Compound & Case & Functional & Remark & Ionization energy [eV] \\
\hline
W3S5Te & two-dimensional (2D) nanosheet, +1.5% biaxial strain in its plane & LDA & doubtful & 5.02 \\
WSTe & sheet & PBE & doubtful & 3.88 \\
WSSe & sheet, -0.5% biaxial strain in its plane & HSE06@PBE & - & 5.51 \\
Sn3ZrS8 & two-dimensional (2D) nanosheet, +1.5% uniaxial strain in its plane, at right angles to a shortest lattice vector, other dimensions held & LDA & - & 6.78 \\